PBEsol run on Li2LaAlO4 in I-42m finished: formation energy = -2.85 eV per atom
PBEsol run on ZrNb3Ti4Ge4 in Amm2 finished: longitudinal wave velocity of the polycrystalline aggregate = 5.975 km s⁻¹, polycrystalline transverse sound velocity = 3.175 km s⁻¹, θD from the mean sound velocity = 416.2 K
rVV10 run on tetradymite-type Hf2PTe2 (remark: without LO-TO splitting) finished: top zone-centre optical mode = 327 1/cm
PBEsol run on Ba3Mg2Cu2As4 in P-3m1 finished: elastic constant C44 = 38.19 GPa, Poisson's ratio (Voigt–Reuss–Hill average) = 0.226, longitudinal wave velocity of the polycrystalline aggregate = 4.394 km s⁻¹, polycrystalline transverse sound velocity = 2.616 km s⁻¹, θD from the mean sound velocity = 294.5 K